DFT results

Task: estimate the r2SCAN+rVV10 result for Si-doped polar orthorhombic Hf₀.₂₅Zr₀.₇₅O₂ (Pca2₁) with Si on 3.12% of cation sites (σ = 0, Zr₂₄Hf₇SiO₆₄ SQS (one configuration), homogeneous P reversal through P4_2/nmc).
Answer: volume per cation site at the transition state 33.80 Å3 and theoretical energy gap (at the transition state) 4.55 eV